Task: estimate the mBEEF result for LaBiInS4Cl (space group No. 8) (remark: doubtful: it includes the strain energy of another functional's geometry).
Answer: alloy formation enthalpy from the C2/m parent compounds Bi2InS4Cl and La2InS4Cl -18.43 meV per atom